Q: What does DFT (r2SCAN) give for orthorhombic VSb$_2$ (#70)?
A: The magnitude of the spin contribution to the vanadium magnetic moment in the presence of SOC is 1.58 μB.